Calculated properties

| crystal | system | method | remark | result |
|---|---|---|---|---|
| *HCN → *CH + *N on NiAl(100) (Al-terminated) | - | optB88-vdW//rev-vdW-DF2 | not checked against measurements | surface reaction energy ΔE, each adsorbate in its own cell -0.81 eV |
| reaction Al(CH3)3* → Al(CH3)2* + CH3* on Al/Co-terminated CoAl(110) precovered with 6.6 CO per nm² | slab area 0.91 × 10⁻¹⁴ cm² per cell | RPBE//rev-vdW-DF2 | this method puts whole depositions too far uphill; an adsorbed state may be short-lived | surface reaction energy ΔE, each adsorbate in its own cell -0.72 eV |
| elementary step CHOH* → HCO* + H* on the Al/Cu-terminated θ-CuAl2(101) surface | - | optB88-vdW//rev-vdW-DF2 | not checked against measurements; the surface itself rearranges | surface reaction energy ΔE, each adsorbate in its own cell -0.61 eV |
| reaction Al(CH3)3* → Al(CH3)2* + CH3* on Al-terminated γ-TiAl(110) precovered with 8.8 Cl per nm² | slab area 1.37 × 10⁻¹⁴ cm² per cell | rev-vdW-DF2 | this method puts whole depositions too far uphill; the surface itself rearranges; the layer rearranges into a lower form than its reference; an adsorbed state may be short-lived; the layer has a lower arrangement that the search missed; the search may have missed a lower arrangement of the layer; may include a further rebuilding of the surface; the layer is metastable | surface reaction energy ΔE, each adsorbate in its own cell -0.56 eV |
| reaction Mo((CH3)3CN)2Cl* + Al(CH3)3Cl* → Mo((CH3)3CN)2(CH3)Cl* + Al(CH3)2Cl* on Mo(110) | - | optB88-vdW//rev-vdW-DF2 | this method puts whole depositions too far uphill; a pose with a barely broken bond is lower; a ligand is bound by another atom than usual | surface reaction energy ΔE, each adsorbate in its own cell -0.79 eV |
| the reaction Ta(NH)I4* → Ta(HI)NI3* on N-terminated ε-TaN(10-11) | - | r2SCAN+rVV10//rev-vdW-DF2 | this method puts whole depositions too far uphill | surface reaction energy ΔE, each adsorbate in its own cell 1.37 eV |
| glassy GeS2 | reaction Ge-S + HBr → Ge-Br + H-S of one molecule with one Ge-S bond, single reaction site picked for a low TS: breaking bond 2.21 Å, first shell of attacked Ge 4 S, first shell of leaving S 2 Ge, angle at leaving atom 99° | rev-vdW-DF2 on r2SCAN+rVV10 geometries | the same calculation in r2SCAN+rVV10 missed its lab check on reaction energies; a learned potential made the glass; the attacked bond doesn't fully break | reaction energy ΔE referenced to the isolated molecule and the bare glass, negative if favorable -0.26 eV |
| reaction Hf(N(CH3)2)2(Cp)* → Hf(N(CH3)2)2* + (Cp)* on Si-terminated HfSi(210) (axes b < c < a) | - | rev-vdW-DF2 | this method puts whole depositions too far uphill | surface reaction energy ΔE, each adsorbate in its own cell 0.79 eV |
| the reaction (MeCp)* + O* → cyclo[C(CH2)CHCHCHCH]* + OH* on Ir(100) | - | optB88-vdW//rev-vdW-DF2 | not checked against measurements | surface reaction energy ΔE, each adsorbate in its own cell -0.43 eV |
| Si32C16O48H32 supercell representing OSG (SiCOH) with one CH2 bridge per three oxygen bridges | reaction Si-C + H2S → Si-SH + H-C of one molecule with one Si-C bond, one bond chosen as representative, 1.85 Å long, coordination 2 O + 2 C at the attacked Si and 2 H + 2 Si at the leaving C, angles to the bond at that C 110°, 110°, 111° | PBE0-D3(BJ) on r2SCAN+rVV10 geometries | the same calculation in r2SCAN+rVV10 missed its lab check on reaction energies; the glass is a bond-switching model | reaction energy ΔE referenced to the isolated molecule and the bare glass, negative if favorable 0.27 eV |
| the reaction Si3H8* → SiH3SiH2SiH2* + H* on Si-terminated PtSi(011) (axes b < a < c) precovered with 3.8 CH3 per nm² | 1.58 nm² cell | RPBE//rev-vdW-DF2 | not checked against measurements | surface reaction energy ΔE, each adsorbate in its own cell -1.23 eV |
| otherwise adsorbate-free Si(001)-(2×1) | reaction I* + H* → HI(g) (recombinative desorption) at facing atoms of two dimer rows (Si-I and Si-H), slab model with a 2.36 nm² lateral cell | RPBE//r2SCAN+rVV10 | not checked against measurements; a state with two lone dangling bonds may have a lower, spin-polarized form | reaction energy including product desorption 1.98 eV |
| HI(ads) → H(ads) + I(ads) over Ru(0001) at 5.9 nm⁻² C2H5 precoverage | slab area 1.02 × 10⁻¹⁴ cm² per cell | rev-vdW-DF2 | not checked against measurements | surface reaction energy ΔE, each adsorbate in its own cell -2.12 eV |
| GaP(110) slab, otherwise clean | reaction C2H5* + H* → C2H6(g) (recombinative desorption) at two top atoms that face each other across a trough (Ga-C2H5 and P-H), simulation box cross-sectional area: 1.25 nm2 | rev-vdW-DF2//r2SCAN+rVV10 | not checked against measurements | ΔE_rxn (to separated products) -0.28 eV; surface reaction energy before desorption of the gaseous product -0.52 eV; E_des of the gas-phase product 0.24 eV |
| glassy Ga2O3 | reaction Ga-O + HF → Ga-F + H-O of one molecule with one Ga-O bond, attack on Ga bonded to 6 O, cleaving one typical 2.01 Å bond to O that links 3 Ga, at 107° and 131° to that bond | PBE0-D3(BJ) on r2SCAN+rVV10 geometries | the same calculation in r2SCAN+rVV10 missed its lab check on reaction energies; a learned potential made the glass; other bonds change too; the search is unsure in glasses with a metal; the molecule falls apart with no barrier; the attacked bond doesn't fully break | reaction energy ΔE referenced to the isolated molecule and the bare glass, negative if favorable -0.20 eV |
| the reaction SiH(CH3)3* → Si(CH3)3* + H* on Ni(111) | - | rev-vdW-DF2 | not checked against measurements | surface reaction energy ΔE, each adsorbate in its own cell -1.09 eV |
| α-cristobalite SiO2(101) at a hydroxyl coverage of 4.9 nm⁻² (one OH per silanol Si) | reaction O-Al(NMe2)2* + NH3 → O-Al(NH2)(NMe2)* + HNMe2 (co-reactant's ligand exchange; following O-H* + Al(NMe2)3 → O-Al(NMe2)2* + HNMe2; the grafted Al is bonded to one O and one OH of the surface), simulation box cross-sectional area: 1.63 nm2 | rev-vdW-DF2//r2SCAN+rVV10 | not checked against measurements | reaction energy from separated reactants to separated products 0.82 eV; E_rxn at the preferred site among those considered (non-interacting reactants to non-interacting products) 0.01 eV; pre-desorption reaction energy E_rxn (vs. separated reactants) -0.98 eV; E_des of the gas-phase product 1.79 eV |
| Ge(110) with every top Ge atom bearing a single H | etch step (*Ge)(*GeH)GeCl2 + Cl(g) → (*GeH)GeCl3 + *Ge• (Cl• breaking the Ge-Ge back bond; once the site has reacted with 1 HCl), periodic surface cell, 1.36 nm² in area | HSE06-D3(BJ)//r2SCAN+rVV10 | not checked against measurements; without the halogen atom's spin-orbit coupling | reaction energy relative to the separated reactants -2.56 eV |
| otherwise uncovered (10-10) surface of InN | reaction OH* + H* → O* + H2(g) (elimination from an adsorbed fragment; the group's H leaves with the other site's H) at two bonded surface atoms (In-OH and N-H), slab model with a 1.61 nm² lateral cell | rev-vdW-DF2//r2SCAN+rVV10 | not checked against measurements; the path's product lies well above the lowest; the surface rearranged as it relaxed | reaction energy including product desorption 4.65 eV |
| reaction CH3CCCCH2* → CH3CC* + CH2C* on Al/Rh-terminated RhAl(110) precovered with 4.9 AlCl per nm² | slab area 1.01 × 10⁻¹⁴ cm² per cell | r2SCAN+rVV10//rev-vdW-DF2 | not checked against measurements; an adsorbed state may be short-lived | surface reaction energy ΔE, each adsorbate in its own cell 0.10 eV |
| reaction H2O* + O* → 2 OH* on Si/Ti-terminated C54-TiSi2(131) (axes a < b < c) | - | r2SCAN+rVV10//rev-vdW-DF2 | not checked against measurements | surface reaction energy ΔE, each adsorbate in its own cell 0.13 eV |
| TiCl4 + Si → TiCl3 + SiCl (all species adsorbed on Si/Ti-terminated Ti5Si3(0001)) | - | RPBE//rev-vdW-DF2 | this method puts whole depositions too far uphill; the program warned about an electronic state | surface reaction energy ΔE, each adsorbate in its own cell -0.70 eV |
| reaction of Al(CH3CH(CH2)CH3)2* with NiCl2* to form Al(CH3CH(CH2)CH3)2Cl* and NiCl* on Al-terminated Ni2Al3(10-11) | - | RPBE//rev-vdW-DF2 | this method puts whole depositions too far uphill | surface reaction energy ΔE, each adsorbate in its own cell 0.05 eV |
| loss of one H atom from adsorbed CH3N(CH2)CH2 to the Pt(111) surface, leaving CH2N(CH2)CH2* and H* | - | rev-vdW-DF2 | not checked against measurements | surface reaction energy ΔE, each adsorbate in its own cell -0.32 eV |
| the reaction Al(CH3CH(CH2)CH3)2* + ZrBr4* → Al(CH3CH(CH2)CH3)2Br* + ZrBr3* on Al-terminated D023-ZrAl3(110) | - | r2SCAN+rVV10//rev-vdW-DF2 | this method puts whole depositions too far uphill | surface reaction energy ΔE, each adsorbate in its own cell 0.52 eV |
| the reaction SiH3Cl* → SiH2Cl* + H* on Si-terminated NbSi2(10-12) precovered with 6.5 Br per nm² | 1.53 nm² cell | RPBE//rev-vdW-DF2 | not checked against measurements; the surface itself rearranges | surface reaction energy ΔE, each adsorbate in its own cell 0.66 eV |
| oxygen loss from adsorbed MoOI2 (MoOI2* → MoI2* + O*) on the Mo/Si-terminated (110) slab of tetragonal MoSi2 | - | RPBE//rev-vdW-DF2 | this method puts whole depositions too far uphill | surface reaction energy ΔE, each adsorbate in its own cell 0.29 eV |
| H-terminated 4H-SiC(0001) (one H per surface Si atom) | etch step (*C)3Si• + CCl4(g) → (*C)3SiCl + CCl3(g) (the dangling bond taking Cl from CCl4), simulation box with 0.98 nm² in-plane area | RPBE//r2SCAN+rVV10 | not checked against measurements; on the hexagonally stacked one of this polytype's two terraces | reaction energy from separated reactants to separated products -1.64 eV; energy change on forming the adsorbed products from the separated reactants -1.50 eV; desorption energy E_des of the volatile product -0.13 eV |
| loss of one F atom from adsorbed CF2 to the Rh(100) surface, leaving CF* and F* | - | RPBE//rev-vdW-DF2 | not checked against measurements | surface reaction energy ΔE, each adsorbate in its own cell -0.77 eV |
| the reaction SiH2F* → SiH2* + F* on Ni/Si-terminated NiSi(010) (axes b < a < c) | - | r2SCAN+rVV10//rev-vdW-DF2 | not checked against measurements; a bond is so stretched that an adsorbate may be little more than its pieces | surface reaction energy ΔE, each adsorbate in its own cell -0.68 eV |
| glassy As2Se3 | reaction As-Se + H2 → As-H + H-Se of one molecule with one As-Se bond, one site picked for a low-lying product, d(As–Se) = 2.52 Å, ∠As–Se–As = 87°, attacked As bound to 3 Se, leaving Se to 2 As | r2SCAN on r2SCAN+rVV10 geometries | the same calculation in r2SCAN+rVV10 missed its lab check on reaction energies; a learned potential made the glass | reaction energy ΔE referenced to the isolated molecule and the bare glass, negative if favorable 0.22 eV |
| organosilicate glass (SiCOH) with one methyl group to three Si (modelled as Si30C10O55H30) | reaction Si-CH3 + CH3OH → Si-OCH3 + CH4 of one molecule with one Si-CH3 bond, at one 1.83 Å bond picked for a low product, with the attacked Si bonded to 3 O and 1 C, and the leaving C to 3 H and 1 Si at angles of 110°, 111° and 112° to the bond | PBE0-D3(BJ) on r2SCAN+rVV10 geometries | the same calculation in r2SCAN+rVV10 missed its lab check on reaction energies; the glass is a bond-switching model | ΔEr (free gas + empty glass → reacted glass + free gaseous byproduct, < 0 if favorable) -1.27 eV |